{"formula": "K₂PdS₂", "sg": "Cmc2₁", "xc": "DFT (PBEsol)", "bulk elastic modulus [GPa]": 36}